First-principles data

When AsNb (P-6m2) is calculated with DFT-PBE, the DOS near EF (about ±0.2 eV) is 0.211 states/eV per atom.

When fluorite-type CoSi2 (Fm-3m) is calculated with DFT-PBE, the DOS near EF (about ±0.2 eV) is 0.333 states/eV per atom and the average Fermi velocity is 7.605 10⁵ m/s.

When AsCd2H (P4/mmm) is calculated with DFT-PBE, the DOS near EF (about ±0.2 eV) is 0.234 states/eV per atom, the average Fermi velocity is 7.757 10⁵ m/s, the Hill shear modulus is 11.70 GPa, the E_VRH is 32.95 GPa, the c11 is 73.37 GPa and the c12 is 69.27 GPa.

We ran DFT (LDA) on PbSb2Si (R3m) and found that its DOS near EF (about ±0.2 eV) is 0.299 states/eV per atom and its average Fermi velocity is 5.041 10⁵ m/s.

When ordered Si0.5Ge0.125Sn0.375 (Cm) is calculated with DFT (LDA), the DOS near EF (about ±0.2 eV) is 0.105 states/eV per atom, the Hill shear modulus is 38.44 GPa, the E_VRH is 96.55 GPa, the Poisson's ratio from the Hill-averaged bulk and shear moduli is 0.256, the calculated Vickers hardness (empirical relation) is 5.804 GPa and the longitudinal wave velocity of the polycrystalline aggregate is 5.047 km s⁻¹.

We ran DFT-PBEsol on AlAs3PSb3 (Pm) and found that its DOS near EF (about ±0.2 eV) is 0.203 states/eV per atom.

We ran AM05 on Ni4GeSn (P-6m2) and found that its DOS near EF (about ±0.2 eV) is 0.630 states/eV per atom.

When AlGaNSb (P3m1) is calculated with DFT-PBE (remark: doubtful), the DOS near EF (about ±0.2 eV) is 0.296 states/eV per atom and the average Fermi velocity is 7.754 10⁵ m/s.

We ran DFT-r2SCAN on fluorite-type LuH2 (Fm-3m) (+1% biaxial strain in the (111) plane) and found that its DOS near EF (about ±0.2 eV) is 0.184 states/eV per atom, its average Fermi velocity is 7.616 10⁵ m/s, its E_strained − E_unstrained is 1.066 meV/atom and its average in-plane stress (σxx + σyy)/2 (tensile > 0) is 2.308 GPa.

When BaNi2P2 (I4/mmm) (+2% biaxial strain in the (001) plane, other dimensions held) is calculated with DFT-PBEsol, the DOS near EF (about ±0.2 eV) is 0.726 states/eV per atom, the E_strained − E_unstrained is 8.060 meV/atom and the average in-plane stress (σxx + σyy)/2 (tensile > 0) is 3.537 GPa.

When As2BIn4Sb3 (R3m) is calculated with DFT-PBE, the DOS near EF (about ±0.2 eV) is 0.089 states/eV per atom.

When Co2GeNi2V (P3m1) (under 5 GPa pressure) is calculated with DFT-PBE, the DOS near EF (about ±0.2 eV) is 0.974 states/eV per atom.

We ran DFT-PBEsol on Cs2HgGeCl6 (Amm2) (+1.5% uniaxial strain along [001], other dimensions held) and found that its DOS near EF (about ±0.2 eV) is 0.045 states/eV per atom, its E_strained − E_unstrained is 0.587 meV/atom and its uniaxial stress σ (positive in tension) is 0.419 GPa.

When GeNi2Pt2Si3 (Pm) (+0.8% (001) biaxial strain) is calculated with revPBE, the DOS near EF (about ±0.2 eV) is 0.331 states/eV per atom.

We ran DFT-PBEsol on C2Fe3Ni3 (C2) (-3% [001] uniaxial strain) and found that its DOS near EF (about ±0.2 eV) is 0.792 states/eV per atom, its spin polarization P close to the Fermi level is -32.67 %, its largest local magnetic moment (spin contribution) is 1.843 μ_B, its E_strained − E_unstrained is 6.160 meV/atom and its uniaxial stress σ (positive in tension) is -6.504 GPa.

We ran DFT-r2SCAN on PtTe2 (P-3m1) and found that its DOS near EF (about ±0.2 eV) is 0.361 states/eV per atom and its average Fermi velocity is 5.055 10⁵ m/s.

We ran WC on TiWC2 (Pmm2) and found that its DOS near EF (about ±0.2 eV) is 0.834 states/eV per atom and its average Fermi velocity is 2.646 10⁵ m/s.

We ran r2SCAN+D3(BJ)-ATM on NbS2Se2W (P3m1) and found that its DOS near EF (about ±0.2 eV) is 0.444 states/eV per atom.

When η-Cu2In (P63/mmc) (using the Ni2In cell parameters) is calculated with AM05, the DOS near EF (about ±0.2 eV) is 0.168 states/eV per atom.

When CoNi3 (Cmmm) (+2% biaxial strain parallel to (001), zero out-of-plane strain) is calculated with DFT-PBEsol, the DOS near EF (about ±0.2 eV) is 1.397 states/eV per atom, the average Fermi velocity is 2.478 10⁵ m/s, the spin polarization P close to the Fermi level is -77.75 %, the largest local magnetic moment (spin contribution) is 1.801 μ_B, the E_strained − E_unstrained is 12.74 meV/atom and the average in-plane stress (σxx + σyy)/2 (tensile > 0) is 9.990 GPa. As measured, unstrained CoNi3 (Fm-3m) has an ordered moment of 1.9 μB (for Co, neutron diffraction).

When C2Si3 (Cm) (+0.8% [010] uniaxial strain) is calculated with GFN1-xTB (tight binding), the DOS near EF (about ±0.2 eV) is 0.220 states/eV per atom, the E_strained − E_unstrained is 0.343 meV/atom and the uniaxial stress σ (positive in tension) is 1.113 GPa.

We ran DFT-r2SCAN on O4TaW (Cmmm) and found that its DOS near EF (about ±0.2 eV) is 0.479 states/eV per atom.

We ran DFT-PBE on Mo2N3Ta (P-3m1) and found that its DOS near EF (about ±0.2 eV) is 0.567 states/eV per atom.

We ran DFT-r2SCAN on C2NbSi (P63mc) and found that its DOS near EF (about ±0.2 eV) is 0.415 states/eV per atom.